compound & system & method & remark & free-surface segregation energy from an interstitial site in bulk Cu (negative if bound), solute left where the cleavage finds it [eV] \\
\hline
O at the Σ13 (320)[001] symmetric tilt grain boundary in fcc Cu & one solute atom per 0.69 nm² & r2SCAN & not checked against measurements & -1.74 \\